{"formula": "Ag", "sg": "Fm-3m", "case": "(111) cleavage through a layer of substitutional Ge on Ag sites, 3.42 Ge per nm² or 1 per 4 primitive cells of the plane, neutral cell, cut between atomic planes 2.37 Å apart", "xc": "RPBE on rescaled r2SCAN geometries", "remark": "not checked against measurements", "change in rigid work of separation per Ge atom relative to the pure crystal [eV]": -0.20, "peak cohesive stress in unrelaxed cleavage, approximated by the stress at r2SCAN's peak-stress opening [GPa]": 8.11, "relative change in peak traction compared with the pure crystal, estimated at the r2SCAN peak opening [%]": -7.0}